Computed values

crystal; space group; case; experimental value; method; remark; EA [eV]
Ba2MgF6; I4/mmm; (100) surface, 8.0 Å film; -; optPBE-vdW; -; 2.05
(001) CaGeO3 perovskite surface; Pnma, orthorhombic; 10.5 Å slab; -; DFT-PBEsol; -; 4.46
CdZn4Te5; Cm; (010) surface, 8.7 Å film; -; DFT (r2SCAN); -; 3.27
(110) Sc3MoN4 surface; P2/c, monoclinic; 7.9 Å slab; -; DFT-PBEsol; -; 2.43
(11-20) B8 BaO surface; -; 15.0 Å slab; BaO (Fm-3m): electron affinity = 1 eV; optB86b-vdW; -; 1.61
(001) Bi2Te2Se surface; P2_1/m, monoclinic; 11.9 Å slab; -; SG4; -; 3.83
(101) AcOBr surface; P4/nmm, tetragonal; 11.1 Å slab; -; DFT-PBEsol; -; 1.11
(100) NaAgN2O4 surface; Fdd2, orthorhombic; 9.6 Å slab; -; mTASK; -; 2.34
(110) CaPtAs surface; Pmc2_1, orthorhombic; 11.7 Å slab; -; vdW-DF2; -; 3.57
(010) Y2Zr2O7 surface; C2/m, monoclinic; 4.7 Å slab; -; hybrid DFT (HSE06); -; 1.53
(100) In2GaAs3 surface; Cmc2_1, orthorhombic; 8.2 Å slab; -; DFT-PBEsol; -; 3.92
Sr2SeBr2; -; Te substituting for Br in a sheet, 1 in 14; -; r2SCAN+D3(BJ); -; 5.75
ordered PtS0.5Se1.5; -; sheet; -; rVV10; -; 4.49
Pb2SBr2; Cmcm; sheet, 1 layer; -; DFT (LDA); -; 3.47
(010) CsS3 surface; P-1, triclinic; 9.1 Å slab; -; rMS-RPBEl; -; 1.89
(100) TlSbF6 surface; C2/m, monoclinic; 15.3 Å slab; -; DFT-PBEsol; -; 4.49
TlCl; Fm-3m; (001) surface, 19.0 Å film; -; DFT-PBEsol; -; 2.81
ordered InTe0.5S0.5; R3m, rhombohedral; sheet, 1-layer slab; -; HSE06+D3; doubtful; 4.46
(111) Ra2Sn surface; Fm-3m, cubic; 9.8 Å slab; -; hybrid DFT (HSE06); -; 1.99
(001) MgGaAs surface; C2, monoclinic; 22.5 Å slab; -; r2SCAN+D3(BJ)-ATM; -; 2.96
KAuO2; Cmcm; (100) surface, 6.5 Å film; -; hybrid DFT (HSE06); -; 2.25
(11-20) CsTlZn2Sb2 surface; P-3m1, trigonal; 11.3 Å slab; -; DFT (r2SCAN); -; 2.96
(010) InCu3O2 surface; Cmce, orthorhombic; 11.0 Å slab; -; HISS; -; 4.27
Hf3Pt2Se10; C2/m, monoclinic; sheet, 1-layer slab; -; r2SCAN+D3(BJ)+SOC; -; 4.57